Calculated properties

gas-phase dissociative ionization e⁻ + SiF(OMe)3 → SiF(OMe)2⁺ + OCH3 + 2 e⁻ by ωB97M-V//ωB97X-D3(BJ) (remark: not checked against measurements) => minimum energy thermochemically required for the reaction at 0 K 12.12 eV
PbO⁺ + Cl + 2e⁻ channel in electron ionization of gaseous PbOCl by PBE0-D3(BJ)//ωB97X-D3(BJ) (remark: not checked against measurements) => minimum energy thermochemically required for the reaction at 0 K 11.08 eV
gas-phase dissociative electron attachment e⁻ + AsH2Me → AsH2 + CH3⁻ by B2GP-PLYP-D3(BJ)//ωB97X-D3(BJ) (remark: not checked against measurements) => minimum energy thermochemically required for the reaction at 0 K 2.63 eV
gas-phase dissociative electron attachment e⁻ + SiCl2(SMe2) → SiCl(SMe2)⁻ + Cl by r2SCAN-D4//ωB97X-D3(BJ) (remark: not checked against measurements; a ground state's spin is unsure) => minimum energy thermochemically required for the reaction at 0 K 3.51 eV
gas-phase dissociative ionization e⁻ + SiMeCl3 → SiCl3⁺ + CH3 + 2 e⁻ by r2SCAN-D4//ωB97X-D3(BJ) (remark: not checked against measurements) => minimum energy thermochemically required for the reaction at 0 K 11.65 eV
gas-phase dissociative ionization e⁻ + ZnEt2 → ZnEt + C2H5⁺ + 2 e⁻ by ωB97M-V//ωB97X-D3(BJ) (remark: not checked against measurements) => minimum energy thermochemically required for the reaction at 0 K 10.80 eV
the gas-phase ion-pair formation e⁻ + RhCl(CO) → Rh(CO)⁺ + Cl⁻ + e⁻ by B2GP-PLYP-D3(BJ)//ωB97X-D3(BJ) (remark: not checked against measurements; a ground state's spin is unsure) => minimum energy thermochemically required for the reaction at 0 K 7.62 eV
gas-phase ion-pair formation e⁻ + Si(OH)(OEt) → Si(OEt)⁺ + OH⁻ + e⁻ by ωB97M-V//ωB97X-D3(BJ) (remark: not checked against measurements) => minimum energy thermochemically required for the reaction at 0 K 9.58 eV